1. Hf2V3Co [R-3m, #166], neutral missing Hf atom, 24-atom host supercell, chemical potentials taken from the elemental phases: DFT-PBEsol formation energy 4.81 eV
2. CaNi2P2O8 [R-3, #148], neutral missing O atom (1-fold site), 52-atom host supercell, chemical potentials taken from the elemental phases: DFT (LDA) (remark: doubtful: it includes the strain energy of another functional's geometry) formation energy 4.28 eV
3. MgAgZn2 [I-4m2, #119], neutral Ag on the Mg site, 32-atom host supercell, chemical potentials taken from the elemental phases: DFT-PBEsol formation energy 0.17 eV
4. Y3Rh4In7 [P-1, #2], neutral Rh on the In site (site 2 of 4), 28-atom host supercell, chemical potentials taken from the elemental phases: DFT-PBEsol formation energy 0.51 eV
5. ZnTe (zinc telluride) [P-3m1, #164], neutral missing Te atom, 36-atom supercell, Zn-rich conditions: r2SCAN+D4 formation energy 1.63 eV
6. HfPtPd2 [Cmcm, #63], neutral Pt on the Hf site, 32-atom host supercell, chemical potentials taken from the elemental phases: DFT-PBEsol formation energy 3.75 eV
7. Ca3Ag4Al7 [P-1, #2], neutral missing Ag atom (6-fold site), 28-atom host supercell, chemical potentials taken from the elemental phases: r2SCAN+D3(BJ) formation energy 1.14 eV
8. V2Rh9Al [P4/mmm, #123], neutral Rh on the vanadium site, 48-atom host supercell, chemical potentials taken from the elemental phases: MS0 (remark: doubtful: it includes the strain energy of another functional's geometry) formation energy 2.28 eV
9. Sc3GaO6 [Cmc2_1, #36], neutral missing O atom (site 3 of 4), 40-atom host supercell, chemical potentials taken from the elemental phases: r2SCAN+D3(BJ) formation energy 6.75 eV
10. Ti7CN6 [C2/m, #12], neutral missing Ti atom (site 4 of 4), 42-atom host supercell, chemical potentials taken from the elemental phases: DFT-HSE06 (remark: doubtful: it includes the strain energy of another functional's geometry) formation energy 2.95 eV
11. ordered Hf0.6Ti0.4S0.4Se1.6 [P3m1, #156], neutral missing Hf atom (site 3 of 3), 45-atom host supercell, chemical potentials taken from the elemental phases: rVV10 formation energy 6.56 eV
12. Ti3AuAl2 [P4/mmm, #123], neutral Al on the Au site, 24-atom host supercell, chemical potentials taken from the elemental phases: PET-MAD-S 1.6 (machine-learned potential) formation energy -0.45 eV
13. Zr2Sn3S10 [P-3m1, #164], neutral missing Sn atom (site 1 of 2), 45-atom host supercell, chemical potentials taken from the elemental phases: HSE06+D3(BJ) (remark: doubtful: it includes the strain energy of another functional's geometry) formation energy 3.54 eV
14. Zr2InGa2 [P4/mbm, #127], neutral Zr self-interstitial, 30-atom host supercell, chemical potentials taken from the elemental phases: DFT (LDA) (remark: doubtful: it includes the strain energy of another functional's geometry) formation energy -0.62 eV
15. Mo3S3Se2Te [P3m1], neutral Mo vacancy (next to 6 S), 36-atom cell, from the pure elements: BEEF-vdW (remark: doubtful: it includes the strain energy of another functional's geometry) formation energy 6.08 eV
16. LaCuO3 [P2_1/c, #14], neutral missing Cu atom, 40-atom host supercell, chemical potentials taken from the elemental phases: DFT-PBEsol formation energy 4.39 eV